DFT results

- K2CaCdSb2 (space group P-4m2), -1.2% uniaxial strain along [100]: AM05 energy relative to the unstrained cell 0.678 meV/atom, uniaxial stress, positive in tension -0.502 GPa
- Ba$_2$LaNbO$_6$ (space group C2/m, no. 12), -2% uniaxial strain along [100]: DFT-PBEsol energy relative to the unstrained cell 3.145 meV/atom, uniaxial stress, positive in tension -3.198 GPa
- CdO (space group R3m, no. 160), +2% uniaxial strain along [0001], other dimensions held: DFT-PBEsol energy relative to the unstrained cell 2.502 meV/atom, uniaxial stress, positive in tension 2.495 GPa
- β-MoSi$_2$ (space group P6$_2$22, no. 180), -2.4% biaxial strain in the (10-10) plane: DFT-r2SCAN energy relative to the unstrained cell 26.56 meV/atom, mean in-plane stress, positive in tension -13.83 GPa
- TaCr2Mn (space group F-43m), +2.4% biaxial strain in the (111) plane, other dimensions held: PET-OMat-S (machine-learned potential) energy relative to the unstrained cell 19.55 meV/atom, mean in-plane stress, positive in tension 9.412 GPa
- Sn$_2$S$_3$Se (space group P$\bar{1}$, no. 2), +1.6% biaxial strain in the (100) plane: CHGNet 0.3.0+D3(BJ) (machine-learned potential) energy relative to the unstrained cell 2.326 meV/atom, mean in-plane stress, positive in tension 1.057 GPa
- KNaTl2I4 (space group P2/m), +3% uniaxial strain along [100], other dimensions held: DFT-PBEsol energy relative to the unstrained cell 2.541 meV/atom, uniaxial stress, positive in tension 0.661 GPa
- Sr$_2$SeH$_2$ (space group I4/mmm, no. 139), +2.25% shear strain between [110] and [001]: PET-OMat-S (machine-learned potential) energy relative to the unstrained cell 0.420 meV/atom, shear stress 0.291 GPa
- NbVN$_2$ (space group Imm2, no. 44), +1.2% uniaxial strain along [001]: SevenNet-l3i5 (machine-learned potential) energy relative to the unstrained cell 1.122 meV/atom, uniaxial stress, positive in tension 2.978 GPa
- GaAl$_3$AsSb$_3$ (space group P3m1, no. 156), +1.2% uniaxial strain along [0001]: PET-OMAD-S (machine-learned potential) energy relative to the unstrained cell 1.263 meV/atom, uniaxial stress, positive in tension 1.225 GPa
- B3 AlP, +2.4% uniaxial strain along [111]: PET-OMat-S+D3(BJ) (machine-learned potential) energy relative to the unstrained cell 5.183 meV/atom, uniaxial stress, positive in tension 3.514 GPa
- GaTaO$_4$ (space group Cmmm, no. 65), +1% uniaxial strain along [100]: rSCAN energy relative to the unstrained cell 1.691 meV/atom, uniaxial stress, positive in tension 5.632 GPa
- InGaAl4P6 (indium gallium aluminum phosphide) (space group No. 156), -3% biaxial strain parallel to (0001): MS0 energy relative to the unstrained cell 23.89 meV/atom, mean in-plane stress, positive in tension -6.297 GPa
- CaZn$_2$P$_2$ (space group P$\bar{3}$m1, no. 164), +4.5% uniaxial strain along [11-20]: PET-MAD-S 1.6 (machine-learned potential) energy relative to the unstrained cell 14.33 meV/atom, uniaxial stress, positive in tension 5.241 GPa
- Zn$_2$PN$_3$ (space group Cmc2$_1$, no. 36), +2% biaxial strain in the (010) plane, other dimensions held: DFT-r2SCAN energy relative to the unstrained cell 11.59 meV/atom, mean in-plane stress, positive in tension 8.515 GPa
- HfSn3O8 (space group P-4m2), -1.5% uniaxial strain along [001], other dimensions held: SevenNet-l3i5+D3(BJ) (machine-learned potential) energy relative to the unstrained cell 1.911 meV/atom, uniaxial stress, positive in tension -2.942 GPa
- alpha-Ti (space group P6$_3$/mmc, no. 194), -1.2% biaxial strain in the (10-10) plane: PET-MAD-S 1.6 (machine-learned potential) energy relative to the unstrained cell 1.619 meV/atom, mean in-plane stress, positive in tension -1.166 GPa
- VP$_4$ (space group C2/c, no. 15), -0.8% biaxial strain in the (100) plane: PET-OMat-S (machine-learned potential) energy relative to the unstrained cell 1.160 meV/atom, mean in-plane stress, positive in tension -1.380 GPa
- AuAlS2 (space group P2/c), +2.25% uniaxial strain along [001]: DFT-r2SCAN energy relative to the unstrained cell 3.450 meV/atom, uniaxial stress, positive in tension 2.567 GPa
- Ge$_3$SeTe$_2$ (space group P3m1, no. 156), +2.4% biaxial strain in the (0001) plane: DFT (LDA) energy relative to the unstrained cell 9.472 meV/atom, mean in-plane stress, positive in tension 2.514 GPa
- chalcopyrite CdGeAs$_2$, +3% uniaxial strain along [110]: AM05 energy relative to the unstrained cell 5.011 meV/atom, uniaxial stress, positive in tension 2.122 GPa
- NiAs-type ScTe, +2% biaxial strain in the (11-20) plane, other dimensions held: MACE-MPA-0 (machine-learned potential) energy relative to the unstrained cell 8.975 meV/atom, mean in-plane stress, positive in tension 2.594 GPa
- ordered In0.25Ga0.25Al0.5Sb0.5As0.5 (space group No. 8), uniaxial [010] strain of +1.2%: PET-MAD-S 1.6 (machine-learned potential) energy relative to the unstrained cell 0.904 meV/atom, uniaxial stress, positive in tension 0.886 GPa
- Ta$_4$CoSi (space group I422, no. 97), +1.6% uniaxial strain along [110], other dimensions held: PET-OMat-S (machine-learned potential) energy relative to the unstrained cell 4.058 meV/atom, uniaxial stress, positive in tension 5.031 GPa
- Cu$_2$ZnSiS$_4$ (space group Pmn2$_1$, no. 31), -0.75% biaxial strain in the (001) plane: PET-MAD-S 1.6 (machine-learned potential) energy relative to the unstrained cell 1.026 meV/atom, mean in-plane stress, positive in tension -1.233 GPa
- chalcopyrite CuAlTe$_2$, -1.6% biaxial strain in the (001) plane: PET-OMat-S (machine-learned potential) energy relative to the unstrained cell 2.720 meV/atom, mean in-plane stress, positive in tension -0.965 GPa
- Zn6SeSTe4 (space group No. 23), -2.4% biaxial strain parallel to (010), zero out-of-plane strain: DFT-PBEsol energy relative to the unstrained cell 12.68 meV/atom, mean in-plane stress, positive in tension -3.906 GPa
- MgZn$_3$O$_4$ (space group Cmmm, no. 65), -2.4% uniaxial strain along [100], other dimensions held: vdW-DF-cx energy relative to the unstrained cell 4.853 meV/atom, uniaxial stress, positive in tension -7.279 GPa
- ZnS (space group P6$_3$mc, no. 186), +1% uniaxial strain along [1-100], other dimensions held: PET-OMAD-S (machine-learned potential) energy relative to the unstrained cell 0.740 meV/atom, uniaxial stress, positive in tension 1.231 GPa
- InSb-I, +1.2% uniaxial strain along [110]: DFT-PBEsol energy relative to the unstrained cell 0.631 meV/atom, uniaxial stress, positive in tension 0.646 GPa
- BaAlGaSe4 (space group Ama2), +1.5% uniaxial strain along [001]: DFT-PBEsol energy relative to the unstrained cell 1.361 meV/atom, uniaxial stress, positive in tension 1.042 GPa
- InAl$_6$N$_7$ (space group R3m, no. 160), -0.5% uniaxial strain along [0001]: r2SCAN+D3(BJ) energy relative to the unstrained cell 0.365 meV/atom, uniaxial stress, positive in tension -2.123 GPa